When a wurtzite-type Ga0.67Sc0.33N(0001) capacitor with Ta-terminated TaC(111) electrodes at zero bias (8 cation planes thick, ordered alloy with zigzag chains of the rarer cation, rock-salt TaC strained to fit the film, abrupt single-domain model, planes counted from the interface that the polarization points away from) is calculated with r2SCAN+rVV10 (remark: not checked against measurements), the mean cation Bader charge in cation plane 1 is 1.67 e, the mean cation Bader charge in cation plane 2 is 1.70 e, the mean cation Bader charge in cation plane 3 is 1.70 e, the mean cation Bader charge in cation plane 4 is 1.70 e, the mean cation Bader charge in cation plane 5 is 1.70 e and the mean cation Bader charge in cation plane 6 is 1.70 e. We ran r2SCAN+rVV10 on a wurtzite Zn0.67Mg0.33O(0001) capacitor with short-circuited Au(111) electrodes (8 cation planes thick, ordered alloy with zigzag chains of the rarer cation, fcc Au strained to fit the film, abrupt single-domain model, planes counted from the interface that the polarization points away from) (remark: not checked against measurements; an electrode reconstructed) and found that its mean cation Bader charge in cation plane 1 is 1.41 e, its mean cation Bader charge in cation plane 2 is 1.41 e, its mean cation Bader charge in cation plane 3 is 1.41 e, its mean cation Bader charge in cation plane 4 is 1.41 e, its mean cation Bader charge in cation plane 5 is 1.41 e and its mean cation Bader charge in cation plane 6 is 1.41 e. We ran r2SCAN+rVV10 on a T-phase (P4mm) PbTiO3 (001) layer between two grounded Pt (001) contacts (17 cation planes thick, ending in TiO2, fcc Pt strained to fit the film, abrupt single-domain model, with Al in place of all the outermost cations at its top interface, polarized toward the top interface, planes counted from the interface that the polarization points away from) (remark: not checked against measurements) and found that its mean cation Bader charge in cation plane 1 is 2.23 e, its mean cation Bader charge in cation plane 2 is 1.44 e, its mean cation Bader charge in cation plane 3 is 2.30 e, its mean cation Bader charge in cation plane 4 is 1.43 e, its mean cation Bader charge in cation plane 5 is 2.30 e and its mean cation Bader charge in cation plane 6 is 1.43 e. We ran r2SCAN+rVV10 on ferroelectric orthorhombic (Pca2_1) HfO2(111) sandwiched between short-circuited Cr(111) electrodes (6 cation planes thick, bcc Cr strained to fit the film, abrupt single-domain model, polarization counted from cubic fluorite, planes counted from the interface that the polarization points away from) (remark: not checked against measurements; the electrode is strained by up to 5.6%) and found that its mean cation Bader charge in cation plane 1 is 2.52 e, its mean cation Bader charge in cation plane 2 is 2.66 e, its mean cation Bader charge in cation plane 3 is 2.66 e, its mean cation Bader charge in cation plane 4 is 2.66 e, its mean cation Bader charge in cation plane 5 is 2.66 e and its mean cation Bader charge in cation plane 6 is 2.42 e.